We ran r2SCAN on HSE06 geometries on interstitial Hf in monoclinic HfO2 (space group P21/c) (charge -1, spin 1/2, about C1 symmetry) and found that its summed spin population Σρ(Hf) is 0.70 electrons and its summed spin population Σρ(O) is 0.30 electrons.